Computed values

According to vdW-DF-cx, Au_Ti (15-fold site) in Ti5Ge3 (#193) (1 out of 20) has a D(E) averaged from about 0.4 eV below to about 0.4 eV above E_F of 0.740 states/eV per atom.
At the PBEsol level, Co3Fe5B4 (#8) shows a D(E) averaged from about 0.4 eV below to about 0.4 eV above E_F of 0.838 states/eV per atom, an electron spin polarization in an energy window around E_F of -22.22 % and a maximum spin magnetic moment on a single atom of 1.986 μB.